| crystal | space group | system | theory | ionization potential (IP) [eV] |
|---|---|---|---|---|
| Cu(OH)F (copper hydroxyfluoride) | P2_1/c | (100) surface plane, H-terminated, with F beneath, from the bulk band edges | HSE06 | 6.9 |